Simulation summary

compound & symmetry & method & remark & energy of mixing from Ti2N2O and Ti2N2S in the Cmc21 structure [meV/atom] \\
\hline
Ti4N4SO & Cm, #8 & HSE03 & doubtful: it includes the strain energy of another functional's geometry & 4.102 \\